Mg<sub>2</sub>SiSe<sub>4</sub> (space group Pnma), spin-paired calculation; HSEsol; energy of formation: -1.07 eV/atom
Tl<sub>2</sub>La<sub>2</sub>Ti<sub>3</sub>O<sub>10</sub> (space group I4/mmm); r2SCAN; volume: 13.9 Å³/atom